CoI2* → CoI* + I* on Co/Si-terminated CoSi2(110) was studied in RPBE//rev-vdW-DF2 (remark: this method puts whole depositions too far uphill), where its energy change of the surface reaction, each species adsorbed on its own equals -0.99 eV. Within optB88-vdW//rev-vdW-DF2, the C2H2* → CHC* + H* reaction on SiCl-precovered (9.3 SiCl/nm²) RuSi(110) of CsCl type with Ru/Si termination (supercell area of 0.97 nm²) (remark: not checked against measurements; the surface itself rearranges; the layer rearranges into a lower form than its reference; an adsorbed state may be short-lived; the layer has a lower arrangement that the search missed; the products may have a lower form, or attract) is found to have an energy change of the surface reaction, each species adsorbed on its own of 1.71 eV. Within r²SCAN+rVV10//rev-vdW-DF2, the reaction Ti(CH3CH(CH3)O)* → Ti(CH3CH(CH2)O)* + H* on Si/Ti-terminated C54-TiSi2(131) (axes a < b < c) (remark: this method puts whole depositions too far uphill) is found to have an energy change of the surface reaction, each species adsorbed on its own of 0.29 eV. the reaction CH3CH2I* → C2H5* + I* on Ir(111) precovered with 1.9 hfac per nm² (1.61 nm² cell, hfac: hexafluoroacetylacetonate) was studied in r²SCAN+rVV10//rev-vdW-DF2 (remark: not checked against measurements), where its energy change of the surface reaction, each species adsorbed on its own equals -1.20 eV. Within ωB97M-V//r²SCAN+rVV10, the ligand transfer F* + Sn(CH3)4 → CH3* + SnF(CH3)3, which hands CH3 to a top Zn atom (originally bonded to 4 F and 1 O) on fluorinated wurtzite ZnO(10-10), with 11.9 F per nm² (1.34 nm² cell) (remark: not checked against measurements; the surface is metastable, as it has a lower form) is found to have a reaction energy ΔE = E(separated products) − E(separated reactants), lowest-energy surface structure found of 0.37 eV. Within RPBE//rev-vdW-DF2, the loss of one H atom from adsorbed CH3CH2I to the Ru(0001) surface, leaving CH3CHI* and H*, at an iodine precoverage of 4.9 atoms per nm² (supercell area of 1.02 nm²) (remark: not checked against measurements) is found to have an energy change of the surface reaction, each species adsorbed on its own of 1.01 eV. the reaction of adsorbed H2O with adsorbed O to give 2 adsorbed OH on Rh(100) was studied in r²SCAN+rVV10//rev-vdW-DF2 (remark: not checked against measurements), where its energy change of the surface reaction, each species adsorbed on its own equals -0.41 eV. Within HSE06-D3(BJ)//r²SCAN+rVV10, the etch step (*N)2(*NH)Si(NH2) + HCl(g) → (*N)2(*NH)SiCl + NH3(g) (HCl replacing NH2) on beta-Si3N4 (0001) surface bearing 6.0 NH2 and 6.0 NH per nm² (1.50 nm² supercell) (remark: not checked against measurements) is found to have a ΔEr from isolated reactants to desorbed products of -0.48 eV, a reaction energy with products still adsorbed, relative to the separated reactants of -0.75 eV and a desorption energy of the volatile product of 0.27 eV. Within r²SCAN+rVV10//rev-vdW-DF2, the reaction SiCH3* + H* → CH4* + Si* on Si/Ti-terminated Ti5Si3(0001) (remark: not checked against measurements; run without spin, with rev-vdW-DF2's change with spin added; the program warned about an electronic state) is found to have an energy change of the surface reaction, each species adsorbed on its own of 1.38 eV. the reaction (Cp)* → CHCHCHCHCH* on Al-terminated Ni2Al3(10-11) was studied in rev-vdW-DF2 (remark: not checked against measurements), where its energy change of the surface reaction, each species adsorbed on its own equals 0.20 eV. SiH3Cl(ad) → SiH2Cl(ad) + H(ad) on Co/Si-terminated CoSi(100) precovered with CO at 3.4 × 10¹⁴ cm⁻² (supercell area of 1.17 nm²) was studied in rev-vdW-DF2 (remark: not checked against measurements; it may split as it lands), where its energy change of the surface reaction, each species adsorbed on its own equals -0.12 eV. the dissociation of adsorbed SiH3Cl into adsorbed SiH3 and adsorbed Cl on the Si-terminated (011) surface of PtSi (b < a < c setting) precovered with 15.8 Si per nm² (supercell area of 1.58 nm²) was studied in rev-vdW-DF2 (remark: not checked against measurements; the surface itself rearranges; the layer rearranges into a lower form than its reference; the search may have missed a lower arrangement of the layer), where its energy change of the surface reaction, each species adsorbed on its own equals -1.29 eV. Within RPBE//rev-vdW-DF2, cyclo[CH(SiH2)CHCHCHCH]* → cyclo[CH(SiH)CHCHCHCH]* + H* on the Mo/Si-terminated tetragonal MoSi2(110) surface (remark: not checked against measurements) is found to have an energy change of the surface reaction, each species adsorbed on its own of 0.17 eV. Within rev-vdW-DF2, Cl* + NH3* → HCl* + NH2* on Si-terminated Mo5Si3(110) (remark: not checked against measurements) is found to have an energy change of the surface reaction, each species adsorbed on its own of 1.05 eV. The etch step (*O)SiF3 + F2(g) → *OF + SiF4(g) (F2 breaking the last Si-O back bond; once the site has reacted with 1 HF) on α-quartz SiO2(0001) surface with 9.7 geminal OH groups per nm² (cell area 1.44 nm²) was studied in rev-vdW-DF2//r²SCAN+rVV10 (remark: not checked against measurements), where its relative energy of the separated products (separated reactants = 0) equals -0.98 eV. Within PBE0-D3(BJ) on r²SCAN+rVV10 geometries, the reaction Si-O + H2S → Si-SH + H-O of one molecule with one Si-O bond in organosilicate glass (SiCOH) with CH3/Si = 1/3 (Si30C10O55H30 model) (lowest identified by screening such bonds) (remark: the same calculation in r2SCAN+rVV10 missed its lab check on reaction energies; the glass is a bond-switching model) is found to have a ΔrE relative to the infinitely separated molecule and glass, negative if exoergic of -0.14 eV. Within HSE06-D3(BJ)//r²SCAN+rVV10 with a ωB97M-V cluster correction, the reaction Ga(CH3)2* + H* → GaCH3* + CH4(g) (elimination from an adsorbed fragment; the group's CH3 leaves with the other site's H, and its Ga atom bonds to that site) at neighbouring atoms of two dimers in one row (Si-Ga(CH3)2 and Si-H) on otherwise saturated H/Si(001)-(2×1) surface (cell area 2.36 nm²) (remark: not checked against measurements) is found to have an energy of the separated products relative to the initial state of 0.59 eV, a ΔEr to the adsorbed state, before desorption of 0.43 eV and an E_des of the gas-phase product of 0.15 eV. Within r²SCAN+rVV10//rev-vdW-DF2, the reaction AlH2* → AlH* + H* on Al-terminated D023-ZrAl3(110) (remark: this method puts whole depositions too far uphill) is found to have an energy change of the surface reaction, each species adsorbed on its own of -0.04 eV. the reaction W(cyclo[CCHCHCHCHCH])* → W* + cyclo[CCHCHCHCHCH]* on W(110) was studied in rev-vdW-DF2 (remark: this method puts whole depositions too far uphill; an adsorbate's ring lies on the surface, and has nearly left its metal), where its energy change of the surface reaction, each species adsorbed on its own equals 0.47 eV. Within r²SCAN+rVV10//rev-vdW-DF2, the reaction HiPr-amd* → iPr-amd* + H* on Al/Cu-terminated θ-CuAl2(101) (HiPr-amd: N,N'-diisopropylacetamidine, iPr-amd: N,N'-diisopropylacetamidinate) (remark: not checked against measurements) is found to have an energy change of the surface reaction, each species adsorbed on its own of -0.42 eV. H loss from SiH2Cl2* to form SiHCl2* and H* on the Si-terminated (112) facet of tetragonal-phase WSi2 already carrying 14.5 Si adatoms per nm² (supercell area of 1.24 nm²) was studied in optB88-vdW//rev-vdW-DF2 (remark: not checked against measurements; the surface itself rearranges; the layer rearranges into a lower form than its reference; an adsorbed state may be short-lived; the search may have missed a lower arrangement of the layer), where its energy change of the surface reaction, each species adsorbed on its own equals -1.33 eV. the reaction Sc(N(CH3)2)2* + H* → Sc(N(CH3)2)* + HN(CH3)2* on Sc/Si-terminated ScSi(010) (axes c < a < b) was studied in optB88-vdW//rev-vdW-DF2 (remark: this method puts whole depositions too far uphill), where its energy change of the surface reaction, each species adsorbed on its own equals 1.40 eV. Within r²SCAN+rVV10//rev-vdW-DF2, CH3Cl* → CH3* + Cl* on Hf/N-terminated HfN(100) (remark: not checked against measurements) is found to have an energy change of the surface reaction, each species adsorbed on its own of -3.28 eV. the reaction CHNH2* → CHNH* + H* on Al-terminated NiAl(100) was studied in r²SCAN+rVV10//rev-vdW-DF2 (remark: not checked against measurements), where its energy change of the surface reaction, each species adsorbed on its own equals -0.96 eV. The reaction O-H* + O-SnBr3* → (O)2SnBr2* + HBr (later ligand exchange; following O-H* + SnBr4 → O-SnBr3* + HBr; the grafted Sn is bonded to one O and one OH of the surface) on hydroxylated rutile SnO2(110), with 4.7 terminal OH and 4.7 bridging OH per nm² (1.29 nm² cell) was studied in ωB97M-V//r²SCAN+rVV10 (remark: not checked against measurements; sensitive to the slab's thickness), where its overall reaction energy, products separated equals 1.41 eV, its energy of reaction to the adsorbed products (desorption not included) equals 1.12 eV and its desorption energy of the gas-phase product equals 0.29 eV. the dissociation of adsorbed SiH3Cl into adsorbed SiH3 and Cl on the Ni-covered, Si-terminated NiSi2(111) surface (15.6 Ni nm⁻²) (supercell area of 1.15 nm²) was studied in optB88-vdW//rev-vdW-DF2 (remark: not checked against measurements), where its energy change of the surface reaction, each species adsorbed on its own equals -0.07 eV. The etch step (*Ge)2(*GeH)GeH + F2(g) → (*Ge)(*GeH)GeHF + *GeF (F2 breaking the Ge-Ge back bond) on Ge(100)-(2×1), with one H on each dimer atom (1.28 nm² cell) was studied in r²SCAN+rVV10 (remark: not checked against measurements), where its E(product) − E(separated reactants) equals -5.54 eV. the splitting of CH2C(CH2)NCH* into CH2C(CH2)N* and CH* on the (010) face of NiSi terminated by nickel and silicon (b the shortest axis, c the longest) was studied in RPBE//rev-vdW-DF2 (remark: not checked against measurements), where its energy change of the surface reaction, each species adsorbed on its own equals -0.62 eV. the reaction MoH2(NH3)Cp2* → MoH2Cp2* + NH3* on Mo/N-terminated β-Mo2N(001) was studied in RPBE//rev-vdW-DF2 (remark: this method puts whole depositions too far uphill; an adsorbate's ring lies on the surface, and has nearly left its metal; the program warned about an electronic state), where its energy change of the surface reaction, each species adsorbed on its own equals -1.20 eV. Within r²SCAN+rVV10, the reaction C (second layer) + Si (top layer) → C (top layer) + Si (second layer) (direct exchange between the top two layers; the two bonded atoms swap places directly, with no adatom or vacancy to help) on clean Si(001)-2×1 at an in-plane strain of +1.5% (2.44 nm² supercell) (remark: not checked against measurements; the reference surface relaxed to a lower form) is found to have a ΔE_rxn of -0.56 eV. CCHCHCHO(a) → CHCHCHC(a) + O(a) on the Pt(111) facet was studied in RPBE//rev-vdW-DF2 (remark: not checked against measurements), where its energy change of the surface reaction, each species adsorbed on its own equals 0.51 eV. the surface reaction RuH2(PF3)2_ads → RuH2(PF3)_ads + PF3_ads at the Al/Ru-terminated (110) surface of RuAl was studied in optB88-vdW//rev-vdW-DF2 (remark: this method puts whole depositions too far uphill; a bond is so stretched that an adsorbate may be little more than its pieces; a ligand is bound by another atom than usual), where its energy change of the surface reaction, each species adsorbed on its own equals -0.41 eV.